Compound	Case	Method	Remark	Result
bare Ru(0001)	reaction RuCp2 → C10H9Ru* + H* (by C-H scission; RuCp2 = bis(cyclopentadienyl)ruthenium), 1.01 nm² cell, gas at 10 Pa	transition-state theory on r2SCAN+rVV10	this method missed its lab check on sticking probabilities; a higher saddle may lie on the way; crowded by its periodic images; the adsorbed molecule has a nearly broken bond	activation energy for reaction out of the adsorbed state from the Arrhenius equation at 250 °C 0.51 eV; base-10 logarithm of the Arrhenius A factor for reaction from the adsorbed precursor state in s⁻¹ at 250 °C 12.5; log10 of the forward rate constant from the adsorbed state (s⁻¹) at 250 °C 7.6
Zr-doped rutile TiO2 (1 Zr replacing Ti in 8 formula units)	(110) thin film at an equibiaxial strain of 0%, C2/m phase, axes of the rutile prototype with a ≤ b	PBEsol	not checked against measurements; for one orientation of the dopants	a 4.634 Å; unit-cell dimension b 4.634 Å; unit cell parameter c 2.981 Å; V/Z 32.01 Å^3; largest departure of a unit-cell angle from 90° 0.8 °
CF2 bound to hydroxylated monoclinic HfO2(-111), areal OH densities: terminal 2.3/nm², bridging 2.3/nm²	molecularly adsorbed at 0.76 per nm²	r2SCAN+rVV10	not checked against measurements; at best metastable, as a reacted form is lower in r2SCAN+rVV10; a bond of the surface opens	adsorption energy, defined as E(adsorbate/surface) − E(surface) − E(free adsorbate) -1.73 eV
Cl-terminated Si0.5Ge0.5(100)-(2×1) (one Cl per dimer atom) after adsorption of 13.1 O atoms/nm²	surface area of 1.23 nm² per cell	r2SCAN+rVV10	a rebuilt layer, which a real surface needn't reach; one random arrangement of the alloy	average Bader charge of added O bonded to 2 Si, at least one of which lies more than 0.6 Å above it -1.69 e; average d(O–Si) (added O bound to 2 Si, one or more of which sit over 0.6 Å above it) 1.623 Å
amorphous Al2O3 film surface with an areal OH density of 7.2/nm²	Mo(CO)6 adsorbed on a full inhibitor layer of (dimethylamino)dimethyl(octyl)silane (bound by SiMe2(nOct)(NMe2) + H* → SiC10H23* + C2H7N; 2.7 per nm²), at a gas pressure of 10 Pa, in a 1.11 nm² simulation cell	transition-state theory on HSE06-D3(BJ)//r2SCAN+rVV10	not checked against measurements; one patch of a glass that a learned potential made; the slab has a lower form; with estimated vibrations	log10 of the equilibrium fractional coverage by the intact molecule at 250 °C, ignoring reactions -5.3
one Mo atom coadsorbed with 0.25 monolayer of C on Rh(111)	-	PBEsol	not checked against measurements; the search for paths was incomplete; the added element's arrangement is assumed	ΔE_hop, easy direction 1.528 eV
wurtzite GaN	magnesium–hydrogen complex (Mg_Ga–H_i), charge 0, Cs symmetry, local vibrational mode: the 3rd highest of 4, a bend or wag of H across its bond to N	HSE06 at r2SCAN's lattice	-	harmonic frequency ω 1001 cm⁻¹
step in which adsorbed MoI2 and adsorbed H react to give adsorbed MoI and adsorbed HI on Mo(111)	-	rev-vdW-DF2	this method puts whole depositions too far uphill	reaction energy with each species adsorbed separately 2.41 eV
Ru(EtCp)2 adsorbed on a free monolayer of h-BN	molecularly adsorbed at 0.74 per nm²	r2SCAN+rVV10	-	minimum nonbonded H(ads)···B(surf) distance 2.55 Å; largest adsorption-induced change in Ru-C bond length -0.010 Å
wurtzite CoO(0001) with 5.7 bridging OH per nm² (a model of native cobalt oxide)	reaction O-H* + HfCl4 → O-HfCl3* + HCl at a full inhibitor layer of butanethiol (bound by BuSH + OH* → C4H9S* + H2O; 5.7 per nm²), less one molecule per cell,, A = 1.40 nm² per cell	r2SCAN+rVV10	not checked against measurements; from a constrained structure, not a true saddle; the top may be a constrained point on the way into the layer	saddle-point energy relative to the isolated reactants 0.12 eV; transition-state destabilization by the inhibitor (positive if raised), inhibited minus uninhibited surface at their respective best sites 2.63 eV
ScCp3 adsorbed on Sc/Si-terminated ScSi(010) (axes c < a < b)	-	detailed balance with unit sticking on rev-vdW-DF2	this method missed its lab check on binding energies	log10 k_des (s⁻¹) at 200 °C 0.9; log10 k_des (s⁻¹) at 300 °C 3.7; log10 k_des (s⁻¹) at 400 °C 5.7
gas-phase dissociation SiCpF2 → SiCpF + F	-	B2GP-PLYP-D3(BJ)//ωB97X-D3(BJ)	not checked against measurements	bond cleavage energy at 0 K 4.33 eV